Simulation summary

| Compound | Case | Theory | Remark | Result |
|---|---|---|---|---|
| ZrO2 with the monoclinic P21/c structure and 6.25% cationic substitution by Si | -1% biaxial strain relative to the polar phase's (111) plane, lowest-energy orientation for this phase, one Zr30Si2O64 SQS cell | r2SCAN+rVV10 | the monoclinic phase is strongly distorted | effective CN of Si 4.0; average bond length of Si 1.669 angstrom; effective CN of Zr 6.2; average bond length of Zr 2.124 angstrom; effective CN of O 2.9; average bond length of O 2.071 angstrom |
| antipolar o-Hf0.5Zr0.5O2 (Pbca) with Si substituted at 6.25% of the cation sites | zero external stress, random alloy modelled by one Hf15Zr15Si2O64 SQS | r2SCAN+rVV10 | - | effective CN of Si 4.6; average bond length of Si 1.762 angstrom; effective CN of Hf 6.8; average bond length of Hf 2.131 angstrom; effective CN of Zr 6.8; average bond length of Zr 2.143 angstrom |
| antipolar o-HfO2 (Pbca) with Si substituted at 6.25% of the cation sites | 0% biaxial strain relative to the polar phase's (001) plane, lowest-energy orientation for this phase, one Hf30Si2O64 SQS cell | r2SCAN+rVV10 | - | effective CN of Si 4.6; average bond length of Si 1.770 angstrom; effective CN of Hf 6.8; average bond length of Hf 2.139 angstrom; effective CN of O 3.2; average bond length of O 2.095 angstrom |